Formula & Space group & Theory & Birefringence δ & Index of refraction \\
\hline
arsenic dioxide (AsO$_2$) & Pnma, no. 62 & HSE06, of the electrons alone, at long wavelengths & 0.107 & 1.767 \\